First-principles data

| Compound | Space group | Case | expt. | Functional | Remark | Result |
|---|---|---|---|---|---|---|
| PtRu₂Zr₃ | P4/mmm | under biaxial strain of +3% in the (001) plane, other dimensions fixed | - | r²SCAN | - | density of states N(E) averaged over approximately EF ± 0.2 eV 0.697 states/eV per atom; energy difference ΔE with respect to the unstrained lattice 37.83 meV/atom; direction-averaged in-plane stress σip (positive for tension) 10.59 GPa |
| Ga₂La | P6/mmm | - | - | MGGAC | - | density of states N(E) averaged over approximately EF ± 0.2 eV 0.448 states/eV per atom; mean magnitude of the group velocity on the Fermi surface 5.237 10⁵ m/s |
| BiNiNb₂ | P2₁/m | biaxial ε∥ = +0.5%, (010) plane | - | HSEsol+SOC | - | density of states N(E) averaged over approximately EF ± 0.2 eV 0.527 states/eV per atom; energy difference ΔE with respect to the unstrained lattice 0.410 meV/atom; direction-averaged in-plane stress σip (positive for tension) 0.575 GPa |
| Cd₂Au₂ScY | P4/mmm | biaxial ε∥ = +3%, (110) plane | - | r²SCAN | - | density of states N(E) averaged over approximately EF ± 0.2 eV 0.473 states/eV per atom; energy difference ΔE with respect to the unstrained lattice 17.98 meV/atom; direction-averaged in-plane stress σip (positive for tension) 4.428 GPa |
| MnCrHf₂ | Fm3̄m | uniaxial [111] strain of -2% | - | PBEsol | - | density of states N(E) averaged over approximately EF ± 0.2 eV 1.125 states/eV per atom; mean magnitude of the group velocity on the Fermi surface 3.398 10⁵ m/s; DOS spin polarization near EF -67.89 %; maximum local spin moment 1.688 μ_B; energy difference ΔE with respect to the unstrained lattice 3.315 meV/atom; σ (uniaxial, tension positive) -3.222 GPa |
| Ni₃Ti | Fm3̄m | - | - | HSE06 | - | density of states N(E) averaged over approximately EF ± 0.2 eV 0.583 states/eV per atom; mean magnitude of the group velocity on the Fermi surface 3.967 10⁵ m/s |
| AlInScMg | Pmmm | - | - | HSE06 | - | density of states N(E) averaged over approximately EF ± 0.2 eV 0.245 states/eV per atom; mean magnitude of the group velocity on the Fermi surface 9.265 10⁵ m/s |
| VFeNi2 | P4/mmm | - | - | BEEF-vdW | doubtful | density of states N(E) averaged over approximately EF ± 0.2 eV 0.836 states/eV per atom; mean magnitude of the group velocity on the Fermi surface 1.968 10⁵ m/s; DOS spin polarization near EF -92.24 %; maximum local spin moment 1.913 μ_B |
| AuRh₂Ge | Fm3̄m | keeping the Rh₂CuGe lattice | - | HSE06 | - | density of states N(E) averaged over approximately EF ± 0.2 eV 0.187 states/eV per atom; mean magnitude of the group velocity on the Fermi surface 8.546 10⁵ m/s; shear modulus (VRH average) 38.33 GPa; E_VRH 111.3 GPa; C11 458.8 GPa; C12 351.1 GPa |
| Ga₃Co₄W | P4/mmm | - | - | PBEsol+SOC | - | density of states N(E) averaged over approximately EF ± 0.2 eV 0.615 states/eV per atom |
| Cu₂Ni₄Fe | C2/m | - | - | HSE12s | doubtful: it relaxed to a cell whose proportions differ from the given one's by over 8% | density of states N(E) averaged over approximately EF ± 0.2 eV 0.274 states/eV per atom; DOS spin polarization near EF -14.90 %; maximum local spin moment 3.478 μ_B |
| Co₅Si₃ | Cmmm | - | - | PBEsol | - | density of states N(E) averaged over approximately EF ± 0.2 eV 0.565 states/eV per atom; DOS spin polarization near EF 2.34 %; maximum local spin moment 0.364 μ_B |
| WRhNi2 | I4/mmm | - | - | MN15-L | - | density of states N(E) averaged over approximately EF ± 0.2 eV 0.646 states/eV per atom; mean magnitude of the group velocity on the Fermi surface 3.563 10⁵ m/s |
| Al₃Au₃Zr₂Sc | Amm2 | - | - | PBEsol+SOC | - | density of states N(E) averaged over approximately EF ± 0.2 eV 0.412 states/eV per atom |
| Ni₃Si | Fm3̄m | keeping the Fe₃Si lattice | - | SCAN+rVV10 | - | density of states N(E) averaged over approximately EF ± 0.2 eV 0.677 states/eV per atom; mean magnitude of the group velocity on the Fermi surface 4.517 10⁵ m/s; maximum local spin moment 0.000 μ_B |
| Pd₂V | Immm | under biaxial strain of +2% in the (010) plane, other dimensions fixed | - | r²SCAN | - | density of states N(E) averaged over approximately EF ± 0.2 eV 0.861 states/eV per atom; mean magnitude of the group velocity on the Fermi surface 3.876 10⁵ m/s; energy difference ΔE with respect to the unstrained lattice 14.37 meV/atom; direction-averaged in-plane stress σip (positive for tension) 7.673 GPa |
| Mn₃Ge | P6₃/mmc | uniaxial [11̄00] strain of +0.8% | unstrained Mn3Ge (hexagonal, P63/mmc): ordered moment = 2 μB (for Mn, neutron diffraction) | EV93 | - | density of states N(E) averaged over approximately EF ± 0.2 eV 0.837 states/eV per atom; DOS spin polarization near EF 13.87 %; maximum local spin moment 1.636 μ_B |
| ScMgS₂ | R3̄m | - | - | r²SCAN | - | density of states N(E) averaged over approximately EF ± 0.2 eV 0.425 states/eV per atom; mean magnitude of the group velocity on the Fermi surface 4.602 10⁵ m/s; shear modulus (VRH average) 59.24 GPa; E_VRH 145.8 GPa; C11 166.5 GPa; C12 48.10 GPa |
| Ta3Ti2W3 | Immm | +1.6% uniaxial strain along [001], other dimensions held | - | BLYP | - | density of states N(E) averaged over approximately EF ± 0.2 eV 1.068 states/eV per atom |
| Lu₃Se₂S | Immm | - | - | r²SCAN | - | density of states N(E) averaged over approximately EF ± 0.2 eV 0.423 states/eV per atom |
| GaMo₂C MAX phase | P6₃/mmc | - | - | PBEsol | - | density of states N(E) averaged over approximately EF ± 0.2 eV 0.553 states/eV per atom |
| RhV | Cmmm | uniaxial [010] strain of -1.5% | - | vdW-DF3-opt2 | - | density of states N(E) averaged over approximately EF ± 0.2 eV 0.800 states/eV per atom; mean magnitude of the group velocity on the Fermi surface 2.707 10⁵ m/s |
| FeB | P-6m2 | - | - | mBEEF | - | density of states N(E) averaged over approximately EF ± 0.2 eV 0.396 states/eV per atom; mean magnitude of the group velocity on the Fermi surface 3.965 10⁵ m/s |
| MnEu₂H₆ | P3̄m1 | - | - | r²SCAN | doubtful: it relaxed to a cell whose proportions differ from the given one's by over 8% | density of states N(E) averaged over approximately EF ± 0.2 eV 0.374 states/eV per atom; DOS spin polarization near EF 3.32 %; maximum local spin moment 6.587 μ_B |
| GaCu₂PdSc₄ | R3̄m | biaxial ε∥ = +1%, (112̄0) plane | - | PBEsol | - | density of states N(E) averaged over approximately EF ± 0.2 eV 0.749 states/eV per atom; energy difference ΔE with respect to the unstrained lattice 1.721 meV/atom; direction-averaged in-plane stress σip (positive for tension) 1.703 GPa |
| MoSn2Se3Te3 | P3m1 | - | - | rev-vdW-DF2 | - | density of states N(E) averaged over approximately EF ± 0.2 eV 0.389 states/eV per atom |
| Rh₂PuSi₂ | I4/mmm | biaxial ε∥ = +3%, (100) plane | - | PBEsol | not the ground state | density of states N(E) averaged over approximately EF ± 0.2 eV 1.615 states/eV per atom; DOS spin polarization near EF 72.52 %; maximum local spin moment 5.047 μ_B; energy difference ΔE with respect to the unstrained lattice 21.72 meV/atom; direction-averaged in-plane stress σip (positive for tension) 6.858 GPa |
| Mn2Mo3Pt2Ni3 | P4/mmm | on the lattice of Mn2Fe3Pt2Ni3 | - | v2-sregTM | - | density of states N(E) averaged over approximately EF ± 0.2 eV 0.855 states/eV per atom; DOS spin polarization near EF -9.52 %; maximum local spin moment 3.183 μ_B |
| AlCo₃Mo₂ | Cmmm | at 2 gigapascals | - | vdW-DF2 | - | density of states N(E) averaged over approximately EF ± 0.2 eV 0.882 states/eV per atom |
| LuNi4Ga2Al | R-3m | -1% biaxial strain in the (10-10) plane | - | r²SCAN | - | density of states N(E) averaged over approximately EF ± 0.2 eV 0.457 states/eV per atom; energy difference ΔE with respect to the unstrained lattice 1.635 meV/atom; direction-averaged in-plane stress σip (positive for tension) -1.924 GPa |
| MoNb₂ZrSi₄ | R3̄m | - | - | r²SCAN | - | density of states N(E) averaged over approximately EF ± 0.2 eV 0.648 states/eV per atom |
| beta-MoB | Cmcm | - | - | HSE06 | doubtful: the k-mesh, or the interpolation on it, may be too coarse | density of states N(E) averaged over approximately EF ± 0.2 eV 0.342 states/eV per atom; mean magnitude of the group velocity on the Fermi surface 7.318 10⁵ m/s |